Simulation summary

Compound	Space group	System	Functional	Result
Al1 O2 S1 Y1	P4mm	biaxial ε_∥ = -2.4%, (001) plane	DFT (LDA)	energy relative to the unstrained cell 17.89 meV/atom; mean in-plane stress, positive in tension -8.757 GPa
Ag5 Sc1	C2/m	biaxial ε_∥ = +2%, (010) plane	DFT-HSE06	density of states within about 0.2 eV of the Fermi level 0.409 states/eV per atom; mean in-plane stress, positive in tension 0.905 GPa